Simulation summary

Calculations on HCOOH* → COOH* + H* on Ru(10$\bar{1}$5) at a DMBD precoverage of 1.2 nm⁻² (1.69 nm² cell, dmbd: 2,3-dimethylbutadiene) with optB88-vdW//rev-vdW-DF2 (remark: the same calculation in rev-vdW-DF2 missed its lab check on clean surfaces' barriers) yield a reverse barrier height, E$_{b}$,rev, from products at infinite separation on the surface of 1.06 eV.
With rev-vdW-DF2, we obtain for the splitting of surface-bound N$_{2}$O into surface-bound NO and N on the molybdenum (110) surface already carrying 2.3 ethylcyclopentadienyl ligands per square nanometer (supercell area of 1.75 nm²) (remark: this method missed its lab check on clean surfaces' barriers) a reverse barrier height, E$_{b}$,rev, from products at infinite separation on the surface of 2.22 eV and a transition-state energy relative to the gas-phase reactant of -2.62 eV.
Calculations on the reaction Si3H8* → SiH3SiHSiH3* + H* on Co/Si-terminated CoSi(100) precovered with 2.6 acac per nm² (1.56 nm² cell, acac: acetylacetonate) with RPBE//rev-vdW-DF2 yield a reverse barrier height, E$_{b}$,rev, from products at infinite separation on the surface of 0.31 eV and a transition-state energy relative to the gas-phase reactant of -0.03 eV.
Calculations on SiHCl$_{3}$(ads) → SiCl$_{3}$(ads) + H(ads) on tetragonal WSi$_{2}$(112) (Si termination, Si precoverage 14.5 nm⁻²) (supercell area of 1.24 nm²) with RPBE//rev-vdW-DF2 (remark: the surface itself rearranges; the search may have missed a lower arrangement of the layer) yield a reverse barrier height, E$_{b}$,rev, from products at infinite separation on the surface of 2.03 eV.